crystal  system  functional  remark  result
H-transfer step from adsorbed CHCCHCHCHCCH to the Rh(100) surface, CHCCHCHCHCCH* → CHCCHCHCHCC* + H*  -  harmonic transition-state theory on r2SCAN+rVV10//rev-vdW-DF2  the same calculation in rev-vdW-DF2 missed its lab check on barriers  log10 of the forward rate constant in s⁻¹ at 200 °C 5.6; log10 of the forward rate constant in s⁻¹ at 300 °C 6.9; log10 of the forward rate constant in s⁻¹ at 400 °C 7.9; log10 of the backward rate constant in site⁻¹ s⁻¹ at 300 °C and unit coverages 6.7
HCOOH* → HCOO* + H* on Ru(10-15) with 1.2 2,3-dimethylbutadiene molecules per nm² preadsorbed  1.69 nm² cell, dmbd: 2,3-dimethylbutadiene  harmonic transition-state theory on optB88-vdW//rev-vdW-DF2  the same calculation in rev-vdW-DF2 missed its lab check on clean surfaces' barriers; an adsorbed state may be short-lived  log10 of the forward rate constant in s⁻¹ at 200 °C 10.8; log10 of the forward rate constant in s⁻¹ at 300 °C 11.4; log10 of the forward rate constant in s⁻¹ at 400 °C 11.8
reaction Mo(PhEt)2* → Mo(cyclo[C(CHCH3)CHCHCHCHCH])(PhEt)* + H* on Mo(110) precovered with 9.1 CO per nm²  1.75 nm² cell, PhEt: ethylbenzene  harmonic transition-state theory on r2SCAN+rVV10//rev-vdW-DF2  the same calculation in rev-vdW-DF2 missed its lab check on clean surfaces' barriers; includes a transfer of charge that depends on the cell, and is probably overstated; may be too fast, as any rise to the separated fragments isn't counted  log10 of the forward rate constant in s⁻¹ at 200 °C 7.4; log10 of the forward rate constant in s⁻¹ at 300 °C 8.2; log10 of the forward rate constant in s⁻¹ at 400 °C 8.7
reaction Ir(MeCp)(cod)* + O* → Ir(cyclo[C(CH2)CHCHCHCH])(cod)* + OH* on Ir(100)  cod: 1,5-cyclooctadiene  harmonic transition-state theory on r2SCAN+rVV10//rev-vdW-DF2  the same calculation in rev-vdW-DF2 missed its lab check on barriers  log₁₀(k<sub>1</sub>/s⁻¹), forward step, per site with θ = 1 for each adsorbed reactant, T = 200 °C 8.8; log₁₀(k<sub>1</sub>/s⁻¹), forward step, per site with θ = 1 for each adsorbed reactant, T = 300 °C 9.4; log₁₀(k<sub>1</sub>/s⁻¹), forward step, per site with θ = 1 for each adsorbed reactant, T = 400 °C 9.8